{"compound": "RhTe6Cl3", "space_group": "R-3c", "system": "Te_i^{0}, 40-atom supercell, referenced to the pure elements", "method": "PET-MAD-S 1.6 (machine-learned potential)", "remark": "doubtful: it includes the strain energy of another functional's geometry", "ΔE_f [eV]": 1.3}
{"compound": "TiMo3Se4Te4", "space_group": "P3m1", "system": "neutral Mo vacancy (site 2 of 3), 36-atom cell, from the pure elements", "method": "r2SCAN+rVV10", "ΔE_f [eV]": 4.1}
{"compound": "InGa2AlSb4", "space_group": "I-42m", "system": "H_i^{0}, 32-atom supercell, referenced to the pure elements", "method": "LAK", "remark": "doubtful: it includes the strain energy of another functional's geometry", "ΔE_f [eV]": 1.7}
{"compound": "Ta4W3Ru", "space_group": "Pmmm", "system": "N_i^{0}, 32-atom supercell, referenced to the pure elements", "method": "PBEsol", "ΔE_f [eV]": -0.7}
{"compound": "Ti5Pt5Ge2Si3", "space_group": "Imm2", "system": "V_Ti^{0} (site 1 of 3), 30-atom supercell, referenced to the pure elements", "method": "PBEsol", "ΔE_f [eV]": 4.5}
{"compound": "K2SnSe3", "space_group": "P-1", "system": "Se_i^{0}, 36-atom supercell, referenced to the pure elements", "method": "SevenNet-0 (machine-learned potential)", "ΔE_f [eV]": 0.1}
{"compound": "MgZr9In2", "space_group": "P4/mmm", "system": "N_i^{0}, 24-atom supercell, referenced to the pure elements", "method": "HSE06", "remark": "doubtful: it includes the strain energy of another functional's geometry", "ΔE_f [eV]": -3.6}
{"compound": "Zr3AlCN", "space_group": "P-3m1", "system": "V_Zr^{0} (next to 3 C), 36-atom supercell, referenced to the pure elements", "method": "LDA", "remark": "doubtful: it includes the strain energy of another functional's geometry", "ΔE_f [eV]": 6.0}
{"compound": "MgAu2O4", "space_group": "C2/c", "system": "V_Au^{0}, 28-atom supercell, referenced to the pure elements", "method": "r2SCAN+D4", "ΔE_f [eV]": 3.6}
{"compound": "In8P6AsSb", "space_group": "Pm", "system": "In_i^{0}, 32-atom supercell, referenced to the pure elements", "method": "r2SCAN+SOC", "remark": "doubtful: it includes the strain energy of another functional's geometry", "ΔE_f [eV]": 3.2}
{"compound": "SnGe12Si", "space_group": "R3m", "system": "Sn_Ge^{0} (site 1 of 12), 42-atom supercell, referenced to the pure elements", "method": "PET-OMAD-S (machine-learned potential)", "ΔE_f [eV]": 0.4}
{"compound": "Zr4AuGaN2", "space_group": "P-6m2", "system": "Ga_Zr^{0} (site 1 of 2), 32-atom supercell, referenced to the pure elements", "method": "SevenNet-l3i5 (machine-learned potential)", "ΔE_f [eV]": 2.5}
{"compound": "MgInBi", "space_group": "F-43m", "system": "In_Mg^{0}, 24-atom supercell, referenced to the pure elements", "method": "PBEsol", "remark": "doubtful", "ΔE_f [eV]": 0.7}
{"compound": "PdNi3Se6", "space_group": "R3", "system": "Pd_i^{0}, 30-atom supercell, referenced to the pure elements", "method": "LDA", "remark": "doubtful: it includes the strain energy of another functional's geometry", "ΔE_f [eV]": -0.3}
{"compound": "CuHg2InSe4", "space_group": "Cm", "system": "V_Cu^{0}, 32-atom supercell, referenced to the pure elements", "method": "HSE06", "remark": "doubtful: it includes the strain energy of another functional's geometry", "ΔE_f [eV]": 1.3}
{"compound": "Na2MnSnSe4", "space_group": "I-4", "system": "V_Sn^{0}, 32-atom supercell, referenced to the pure elements", "method": "PBEsol", "ΔE_f [eV]": 2.6}